{"formula": "BiAlF6", "sg": "R-3", "xc": "SevenNet-l3i5 (machine-learned potential)", "lowest optical phonon at the zone centre (negative if imaginary) [cm⁻¹]": 92.73}
{"formula": "BaSr2ZrAl2O9", "sg": "P-3m1", "case": "+1% biaxial strain in the (0001) plane", "xc": "PET-OMat-S (machine-learned potential)", "lowest optical phonon at the zone centre (negative if imaginary) [cm⁻¹]": 85.53}
{"formula": "Ga2AlAs3", "sg": "P3m1", "xc": "GFN1-xTB (tight binding)", "lowest optical phonon at the zone centre (negative if imaginary) [cm⁻¹]": 31.38}
{"formula": "AgIn2PSe2", "sg": "I-4m2", "xc": "PBEsol", "lowest optical phonon at the zone centre (negative if imaginary) [cm⁻¹]": 30.97}
{"formula": "orthorhombic Cu2ZnSiS4", "case": "+0.75% uniaxial strain along [001]", "xc": "PBEsol", "lowest optical phonon at the zone centre (negative if imaginary) [cm⁻¹]": 64.22, "mean electronic relative permittivity": 7.703, "long-wavelength refractive index (mean over directions)": 2.775}
{"formula": "PdPtBr6", "sg": "R-3", "xc": "PBEsol", "remark": "doubtful: a missing or small moment may come from starting with too little spin, or none", "lowest optical phonon at the zone centre (negative if imaginary) [cm⁻¹]": 53.58}
{"formula": "Pb4MgS5", "sg": "R-3m", "case": "on the lattice of Pb4CdS5", "xc": "r2SCAN", "lowest optical phonon at the zone centre (negative if imaginary) [cm⁻¹]": 29.89}
{"formula": "Ba3Zn2P4", "sg": "C2/m", "xc": "PBEsol", "lowest optical phonon at the zone centre (negative if imaginary) [cm⁻¹]": 56.05}
{"formula": "Cd4Cu", "sg": "I4/mmm", "case": "on the lattice of Au4Cu", "xc": "PBEsol", "lowest optical phonon at the zone centre (negative if imaginary) [cm⁻¹]": 68.21}
{"formula": "Sc5AlN6", "sg": "Pmmm", "xc": "PBEsol", "lowest optical phonon at the zone centre (negative if imaginary) [cm⁻¹]": 90.80}
{"formula": "Au2Cd3", "sg": "P-3m1", "xc": "PBEsol", "lowest optical phonon at the zone centre (negative if imaginary) [cm⁻¹]": 60.03}
{"formula": "pyrite-type GeN2", "case": "at 5 GPa", "xc": "r2SCAN", "lowest optical phonon at the zone centre (negative if imaginary) [cm⁻¹]": 230.8, "mean electronic relative permittivity": 6.547, "long-wavelength refractive index (mean over directions)": 2.559, "birefringence (extraordinary less ordinary index)": 0.000}
{"formula": "Nb3Cu2", "sg": "I4/mmm", "case": "at 4 GPa", "xc": "PBEsol", "lowest optical phonon at the zone centre (negative if imaginary) [cm⁻¹]": 108.5}
{"formula": "K2TeS3", "sg": "Cc", "xc": "PBEsol", "lowest optical phonon at the zone centre (negative if imaginary) [cm⁻¹]": 52.28, "mean electronic relative permittivity": 4.312, "long-wavelength refractive index (mean over directions)": 2.076}
{"formula": "InAu2Bi", "sg": "Pm", "case": "at 4 GPa", "xc": "MACE-MPA-0 (machine-learned potential)", "remark": "doubtful: it relaxed to a cell whose proportions differ from the given one's by over 8%", "lowest optical phonon at the zone centre (negative if imaginary) [cm⁻¹]": 33.14}
{"formula": "SrCaAu2Ga2", "sg": "P-3m1", "xc": "HSE12s+SOC", "lowest optical phonon at the zone centre (negative if imaginary) [cm⁻¹]": 54.37}